Simulation summary

ZrSSe (No. 156), in the SnSSe lattice / PBE+D3(BJ) / bulk modulus B: 33 GPa
TiZrHf₂O₈ (No. 12), -2.25% (001) biaxial strain / PBE / first-shell Hf bond distance (max.): 2.101 Å / lattice strain perpendicular to the (001) planes: 2.704 %